Task: estimate the r2SCAN meta-GGA result for the tetragonal PaErO4(100) surface (P4/mmm, #123).
Answer: specific surface energy 1.19 J/m²